Calculated properties

| Compound | Space group | System | Functional | Remark | Result | lab value |
|---|---|---|---|---|---|---|
| SnCoMnHf | F4̄3m | - | r2SCAN+SOC | doubtful: the gap is so narrow that the bands may be crossed or inverted | calculated E_gap 0.09 eV | - |
| ordered CdMnS₀.₅Se₁.₅ | P1 | - | LDA+U | - | maximum local spin moment 4.293 μ_B | - |
| GaPu₃ | P4mm | - | HSE | - | magnetization M 0.00 Bohr magnetons per atom | - |
| molybdenum disilicide | Pnma | - | GGA-PBEsol | - | reflectivity at 589 nm 46.48 %; index of refraction at 589 nm 5.084; optical constant k at λ = 589 nm 0.991; index of refraction at 193 nm 2.369; optical constant k at λ = 193 nm 3.777 | MoSi2 (I4/mmm): refractive index 4.752 (in the basal plane) |
| ordered TaSi₀.₅Ge₀.₅ | Pmmm | - | r²SCAN | - | heat of formation -0.12 eV/atom | - |
| Ba2InGaO5 | Cm | +0.5% biaxial strain in the (001) plane | GGA-PBEsol | - | average volume per atom 15.9 Å3/atom | - |
| SnCoFeCuGe | Pmma | spins 90° spiral | GGA-PBEsol | doubtful | ΔE vs. the FM-start solution 35.80 meV per Fe atom | - |
| MgGeTl₂In₂O₈ | Cm | - | r²SCAN | doubtful | effective mass of electrons 3.14 m₀ | - |
| Ta₂Sr₃O₈ | R3̄m | +2% uniaxial strain along [1-100], other dimensions held | GGA-PBEsol | doubtful | direction-averaged hole mass m_h (harmonic mean) 2.222 m₀ | - |
| HgSn₅Se₆ | C2/m | - | AM05 | doubtful: it includes the strain energy of another functional's geometry | heat of formation -0.37 eV/atom | - |
| VCoSrBaO₆ | F4̄3m | - | TM | - | average volume per atom 11.4 Å3/atom | - |
| Al₄Co₂RhRu | I4/mmm | - | BEEF-vdW | - | heat of formation -0.75 eV/atom | - |